First-principles data

Crystal	Space group	Functional	Result
trigonal CaAs₂O₆	P3̄1m	HSE06	calculated smallest direct gap 6.16 eV; density 4.60 g cm⁻³
rhombohedral Th₂C	R3̄m	r2SCAN+rVV10	heat of formation -0.27 eV/atom